Calculated properties

1. Ga2AlAs3 in Imm2: PBE0@PBE calculated band gap 2.04 eV
2. gallium(III) hydride (GaH3) in Fd-3m, No. 227: r2SCAN volume 12.2 Å³/atom
3. (11-20)-oriented rhombohedral elemental bismuth surface in R-3m, No. 166, slab thickness = 11.5 Å: r2SCAN (remark: doubtful) density of states within about 0.2 eV of the Fermi level 0.085 states/eV per atom
4. TaNbN2 in P-6m2, No. 187: PBEsol elastic constant C13 187.3 GPa, elastic constant C33 674.0 GPa, elastic constant C44 221.0 GPa